Computed values

We ran r2SCAN ΔSCF on r2SCAN+rVV10 geometries on a C atom (in a molecule with no bond to the surface; bonded to 2 C and S) of intact adsorbed PhSH on (0001) surface of ruthenium with every fcc hollow occupied by one hydrogen atom (at a coverage of 0.99/nm²) (remark: not checked against measurements) and found that its initial-state part of the C 1s shift (relative to C bonded to 2 C and S in gaseous PhSH, after adding the adsorbate-free surface's work function) is 0.64 eV. When the reaction Ir(C2H4)2(acac)* → Ir(C2H4)2* + acac* on Ir(211) precovered with 2.2 Si per nm² (1.82 nm² cell, acac: acetylacetonate) is calculated with harmonic transition-state theory on rev-vdW-DF2 (remark: this method missed its lab check on clean surfaces' barriers; an adsorbed state may be short-lived; may be too fast, as any rise to the separated fragments isn't counted), the log10 of the forward rate constant in s⁻¹ (200 °C) is 7.9, the log10 of the forward rate constant in s⁻¹ (300 °C) is 8.9 and the log10 of the forward rate constant in s⁻¹ (400 °C) is 9.5. When the band of the symmetric Mo-F stretch of F bonded to Mo (one mode per cell) at the reacting site before the step O-MoF5* + H2O → O-MoF4(OH)* + HF (earlier: MoF6 binds at O-H and loses F as HF) on (-111) facet of monoclinic HfO2 hydroxylated to 2.3 terminal and 2.3 bridging OH sites per nm² (1.3 nm² surface cell) is calculated with rev-vdW-DF2 (remark: other bonds also changed, which the equation doesn't show), the mean length of the stretching bonds is 1.856 Å. We ran HSE06 on r2SCAN geometries on an O atom (bonded to 3 In and 1 Zn; to 2 In and 1 Zn without the defect; 2.52 Å from the defect) at an O vacancy with one H 2.3 Å away (charge -1; as H on metal; the missing O was bonded to 1 In and 2 Ga; the metals nearest to the vacant site are Ga at 1.7 Å, In at 1.7 Å, Ga at 2.2 Å, Zn at 3.2 Å and In at 3.2 Å) in amorphous In-Ga-Zn-O (In:Ga:Zn = 2:1:1) (remark: such values missed their lab check; a learned potential made the glass; it may ionize in a larger cell; metals trap two of the electrons, and in HSE06 such forms are almost never as stable as charge +1; the sign means little, as η is near 1) and found that its quadrupole coupling C_Q of ¹⁷O is -3.86 MHz. We ran r2SCAN on diffusion of the pair of substitutional Cl and a vacancy on Ru sites along the Σ9 (221)[1-10] symmetric tilt grain boundary in CsCl-type RuAl (remark: not checked against measurements) and found that its segregation energy from the same defect in bulk RuAl (negative if bound) is -2.97 eV. When Li on Ga's site next to Zr on Ga's site in beta-Ga2O3 (space group C2/m) (charge 0, spin 1/2, on the Ga site with 4 O at a mean 1.84 Å and the Ga site with 6 O at a mean 2.00 Å, about C1 symmetry, nucleus: O with 2 Ga at 1.89 to 2.00 Å and 1 Li at 1.94 Å, with the most spin) is calculated with HSE06, the net p spin on the atom (in its PAW sphere) is 0.669 electrons. We ran r2SCAN+rVV10 on the reaction C2H5* → H* + C2H4(g) (β-hydride elimination; the group's β H atom goes to the In atom that bore the alkyl) at two neighbouring top atoms (In-C2H5 and In-H) on H-terminated InN(0001) apart from the reaction site (fractional H surface coverage 0.75, slab supercell with 1.30 nm² surface area per side) and found that its zero-point correction to the activation barrier is -0.03 eV and its zero-point correction to the reaction energy (to the separated products) is -0.20 eV. When the gas-phase dissociation AlMe2(NC4H8) → AlMe2 + NC4H8 (ligand: pyrrolidino) is calculated with r2SCAN-D4//ωB97X-D3(BJ) (remark: not checked against measurements), the bond dissociation energy at 0 K is 3.72 eV. We ran r2SCAN on N on O's site in amorphous Ga-Zn oxide (Ga:Zn = 2:1) (at an O site originally bonded to Ga at 1.80 Å, Ga at 1.84 Å, Zn at 2.13 Å) (remark: a learned potential made the glass; not checked against measurements, and a related check on crystals missed; one site in one model) and found that its reaction energy of filling the O vacancy (negative if favourable) (from ½N2, charge 0 when empty and -1 when filled, Fermi level at the conduction band minimum) is 0.18 eV and its reaction energy of filling the O vacancy (negative if favourable) (from ½N2, charge +2 when empty and -1 when filled, Fermi level at the conduction band minimum) is -0.26 eV. We ran optB88-vdW//rev-vdW-DF2 on SiH2F2 adsorbed on the (110) facet of Mo5Si3 with Si as the terminating layer (remark: the same calculation in rev-vdW-DF2 missed its lab check on binding energies) and found that its harmonic free energy of adsorption at 10 Pa (200 °C) is 0.14 eV, its harmonic free energy of adsorption at 10 Pa (300 °C) is 0.39 eV and its harmonic free energy of adsorption at 10 Pa (400 °C) is 0.64 eV. When the Te(Si) defect in diamond cubic silicon (uncharged) is calculated with r2SCAN + T-matrix and Boltzmann transport (remark: this method missed its lab check; rough, as it's largely extrapolated to long waves; rough, as its electronic state depends on the k-points; sensitive to a small gap between the defect's levels), the lattice thermal conductivity at 300 K (1e21 defects/cm³) is 18.0 W/(m K). We ran r2SCAN with half a core hole on an O atom (neighbours Ga at 1.83 Å (which has 4 O), Ga at 1.87 Å (5 O), Ga at 1.97 Å (6 O)) in amorphous In-Ga-Zn-O (In:Ga:Zn = 1:4:1) (melt-quench model no. 2, without defects, 1 eV smearing, energy calibration from the experimental ZnO peak position) (remark: such values missed their lab check; a learned potential made the glass) and found that its onset of the O K-edge absorption (where the cross-section reaches 0.25 Mb) is 532.99 eV, its centroid of the O K-edge absorption (over 528 to 548 eV) is 539.45 eV, its peak energy of the O K-edge absorption (1st of 3 peaks) is 534.6 eV, its peak energy of the O K-edge absorption (2nd of 3 peaks) is 540.5 eV and its peak energy of the O K-edge absorption (3rd of 3 peaks) is 544.0 eV. We ran r2SCAN + one-dimensional multiphonon theory with HSE06 coupling on the (N(O) + Zn(Ga)) complex in IGZO (space group P2/m) (cations ordered, O site, first shell of 1 Ga + 3 In with mean distance 2.15 Å, m_tot = 1 μB at q = +3 and 2 μB at q = +2, metastable (not lowest-energy) state at q = +2) (remark: it has rearranged away from the named sites; an unsure charge correction; from an extrapolated curve; such values missed their lab check badly, and real capture can be far faster) and found that its direct multiphonon capture cross-section at 300 K (electron capture at charge +3) is 1.1e-14 cm². We ran HSE06 on the Cd(B) defect in cubic boron arsenide and found that its distance from the Cd atom to its nearest neighbour, As (charge +1) is 2.35 Å, its displacement of the Cd atom from the lattice site (charge +1) is 0.06 Å, its distance from the Cd atom to its nearest neighbour, As (charge 0) is 2.35 Å and its displacement of the Cd atom from the lattice site (charge 0) is 0.06 Å. When the splitting of the silicon model compound SiH2(SiH3)-SiH3 at the Si-Si bond by the OH⁻ anion in water (no added explicit waters, c(etchant) = 1 mol dm⁻³, via an associative pathway) is calculated with ωB97M-V/SMD//B3LYP-D4 (remark: this method missed its lab check; with so few waters the barrier may be far off), the Gibbs energy barrier at 25 °C (largest rise from the reactants or any minimum reached first) is 28.3 kJ/mol, the log10 of the Eyring rate per bond in s⁻¹ (25 °C, 1 mol/L of etchant) is 7.8 and the log10 of the second-order Eyring rate constant per bond in L mol⁻¹ s⁻¹ (25 °C, dilute limit) is 7.8. When an O vacancy with added H near the interface of SiO2 on Si0.75Ge0.25(001) strained to Si (5.6 Å into the amorphous SiO2 from interface 1) is calculated with r2SCAN (remark: one site in one model; the same calculation in HSE06 missed its lab check), the transition level above valence band of Si0.75Ge0.25 (+1/0) is 0.18 eV. When the O-decorated N vacancy close to the interface of Si3N4 on Si(001) (depth in a-Si3N4 = 2.1 Å, relative to interface 1) is calculated with r2SCAN (remark: one site in one model; includes a wider rearrangement of the stack; the defect moves or rebonds away from this site; the same calculation in HSE06 missed its lab check), the transition level above valence band of Si (+1/-1) is 0.19 eV. When the aqueous cleavage of the W-N bond of WO2(OH)-NHWO2OH (a cluster model of the oxidised surface of a nitride of W) by H2O2 (keeping its O-O bond) (3 further explicit waters, etchant at 1 mol/L, a path on which the metal first binds the new group) is calculated with r2SCAN-D4/SMD//B3LYP-D4 (remark: this method missed its lab check; the change with temperature is unreliable; the metal has fewer neighbors than in many solids, so may react far more easily than its film; the metal may hold too few waters; ωB97M-V's barriers on metals are below measured ones; forms with a further bridge, which can be much lower, were left out), the log10 of the Eyring rate per bond in s⁻¹ (80 °C, 1 mol/L of etchant) is 8.8. When vanadium replacing Ti in anatase (titanium dioxide) (overall spin moment 0 μB when the defect charge is +1, 1 μB when it is 0) is calculated with HISS (remark: the carrier changes its orbital on the way; from an extrapolated curve; such barriers missed their lab check, and real ones can be far lower), the classical capture barrier from the configuration-coordinate curves (electron capture at charge +1) is 0.29 eV. We ran PBEsol on the Sn solute atom at the (111) surface of cobalt (space group Fm-3m) (Sn substituting for a surface-layer Co atom at the foot of the close-packed B-type step (triangular microfacet) on unreconstructed vicinal (332), terrace width 11.3 Å, one Sn per 7.3 Å of step) (remark: converged only to about 0.04 eV) and found that its change in the work function from the clean surface's is 0.00 eV. When an O atom (bonded to 2 In and 2 Zn; 3.59 Å from the defect) at an O vacancy (charge +2; the missing O was bonded to 3 Zn; nearest metals Zn at 2.1 Å, Zn at 2.2 Å, Zn at 2.8 Å, Zn at 2.8 Å and Zn at 3.2 Å) in amorphous In-Zn oxide (In:Zn = 1:2) is calculated with HSE06 on r2SCAN geometries (remark: such values missed their lab check; a learned potential made the glass), the quadrupole coupling C_Q of ¹⁷O is -2.64 MHz. When the Ta(Ge) defect in alpha-germanium selenide is calculated with DD-RSH-CAM (remark: spin-orbit coupling matters here, and is left out; less sure for a partly filled d or f shell), the transition level below conduction band (0/-1) is 0.23 eV. We ran DD-RSH-CAM on interstitial Pt in wurtzite CdSe (space group P63mc) (remark: a lower state may be missing; a further charge may be stable; this method missed its lab check) and found that its highest stable charge is 2 e and its lowest stable charge is 0.00 e. When a C atom (in C14H17Ru; bonded to H and 2 C, and to 2 Ta of the surface) of reacted Ru(EtCp)2 (split into C14H17Ru (on Ta) and H (on Ta)) on bare Ta(110) slab (at a coverage of 0.81/nm²) is calculated with r2SCAN ΔSCF on r2SCAN+rVV10 geometries (remark: not checked against measurements; other products may be lower), the core-level C 1s binding-energy shift (relative to C bonded to H, 2 C and Ru in gaseous Ru(EtCp)2, the lower in binding energy of 2 such, after adding the adsorbate-free surface's work function) is -0.55 eV, the initial-state part of the C 1s shift (relative to C bonded to H, 2 C and Ru in gaseous Ru(EtCp)2, the lower in binding energy of 2 such, after adding the adsorbate-free surface's work function) is 2.05 eV and the final-state (screening) part of the C 1s shift (relative to C bonded to H, 2 C and Ru in gaseous Ru(EtCp)2, the lower in binding energy of 2 such, after adding the adsorbate-free surface's work function) is -2.60 eV. We ran r2SCAN on Ge (Fd-3m) with V on 0.781% of the Ge sites (3.4×10²⁰ cm⁻³) (periodic array of neutral dopants, at the undoped r2SCAN lattice, no spin-orbit coupling, conduction band edge taken at L) (remark: not checked against measurements) and found that its dopant scattering potential for holes (rms matrix element times cell volume, between states 0.48 Å⁻¹ apart and 0.28 eV from the band edge) is 56 eV Å³. When an O atom (neighbours Ga at 1.85 Å (which has 4 O), In at 2.11 Å (6 O), In at 2.19 Å (4 O); 2.78 Å from the defect) at interstitial H (charge -1; as H on metal; nearest metals In at 1.8 Å, In at 1.9 Å, In at 3.1 Å, In at 3.3 Å and Ga at 3.4 Å) in amorphous In-Ga-Zn oxide (In:Ga:Zn = 3:1:1) is calculated with LAK ΔSCF on r2SCAN geometries (remark: not checked against measurements; a learned potential made the glass; usually not the lowest form at this charge; without the cell's charged background, about 0.2 eV higher per unit of positive charge), the core-level O 1s binding-energy shift (relative to its element's mean in the defect-free film) is -0.23 eV. We ran r2SCAN with semicore states on an In atom (bonded to 6 O at 2.16 to 2.24 Å) in amorphous indium zinc oxide with an atomic In:Zn ratio of 1:5 (pristine, quenched model 3) (remark: such values missed their lab check, which had only other elements; a learned potential made the glass) and found that its quadrupole coupling C_Q of ¹¹⁵In is 199 MHz. We ran PBEsol on t-phase Hf0.5Zr0.5O2 (space group P42/nmc) with 6.25 cation% Y and 6.25 cation% Ta (in-plane cell vectors of the polar phase's (001) plane scaled by -2% biaxial strain, own orientation of lowest energy, one special quasi-random Hf14Zr14Y2Ta2O64 cell) (remark: the same calculation in r2SCAN+rVV10 missed its lab check) and found that its energy relative to the polar Pca21 film is 24.8 meV per formula unit. When (10-10) cleavage through a layer of substitutional Mn on Ta sites in tantalum nitride (space group P-6m2) (WC-type, 1/4 Mn per primitive surface cell (2.95 per nm²), neutral, cleavage plane between layers spaced 1.70 Å, one side N-terminated, the other Ta-terminated) is calculated with r2SCAN (remark: r2SCAN probably overstates the clean faces' magnetism), the traction (at a rigid opening of 0.25 Å) is 40.0 GPa, the traction (at a rigid opening of 0.45 Å) is 50.0 GPa, the traction (at a rigid opening of 0.53 Å) is 50.7 GPa, the traction (at a rigid opening of 0.65 Å) is 49.3 GPa, the traction (at a rigid opening of 0.9 Å) is 40.8 GPa and the traction (at a rigid opening of 1.4 Å) is 13.2 GPa. We ran ωB97M-V//ωB97X-D3(BJ) on the gas-phase dissociative electron attachment e⁻ + VCl3(NHtBu) → VCl3 + NHtBu⁻ (remark: not checked against measurements) and found that its thermochemical threshold energy at 0 K is 2.02 eV. When the etch step (*O)2Si(OH)2 + H2O(g) → (*O)Si(OH)3 + *OH (H2O breaking the Si-O back bond, with a neighbouring group of the surface as the proton's relay; once the site has reacted with 1 H2O) on amorphous SiO2 with 1.4 free OH per nm² (at the Si that starts bonded to O at 1.61, O at 1.62, O at 1.63 and O at 1.63 Å, whose 1.63 Å bond breaks, 1.45 nm² cell) is calculated with transition-state theory on r2SCAN+rVV10 (remark: this method missed its lab check on barriers; one patch of a glass that a learned potential made; one site of one small amorphous model; the surface is metastable, as it has a lower form), the log10 of the rate of crossing the barrier in s⁻¹ (from the gas at 1 Torr, per free site, 25 °C) is -30.4, the log10 of the rate of crossing the barrier in s⁻¹ (from the gas at 1 Torr, per free site, 250 °C) is -16.5, the log10 of the rate of crossing the barrier in s⁻¹ (from the gas at 1 Torr, per free site, 600 °C) is -9.1, the log10 of the rate constant of crossing the barrier in s⁻¹ (from the adsorbed state, 25 °C) is -28.6, the log10 of the rate constant of crossing the barrier in s⁻¹ (from the adsorbed state, 250 °C) is -10.8 and the log10 of the rate constant of crossing the barrier in s⁻¹ (from the adsorbed state, 600 °C) is -1.3. When a silicon dangling bond backed by two Si and one Ge near the interface of HfO2/SiO2 on Si0.75Ge0.25(001) biaxially strained to Si (0.4 Å into the Si0.75Ge0.25 from interface 1, the upper (001) face of Si0.75Ge0.25 against SiO2, total charge 0, reaction: Si-H + H′2 → Si-H′ + HH′) is calculated with HISS (remark: one path at one site in one model; more than one step, with one saddle converged; the same calculation in HSE06 missed its lab check), the energy of the transition state relative to the neutral passivated site alone and H2 in the gas is 2.86 eV.